Simulation summary

## monoclinic Pt5Te (C2/m)
r2SCAN meta-GGA results
bulk modulus: 214 GPa

## Hf2ZrC2 (R-3m)
r2SCAN meta-GGA results
unit-cell edge length a: 3.308 Å
cell parameter along the c axis: 24.05 Å

## trirutile NiSb2O6, (100)-oriented surface, t_film = 9.3 Å
HSE06 hybrid DFT results
IP: 8.7 eV

## hexagonal Ba5Al5Sn (P-6m2), Cd replacing Sn, 1 out of 4
r2SCAN+SOC results
electronic density of states near the Fermi level (within about 0.4 eV): 0.459 states/eV per atom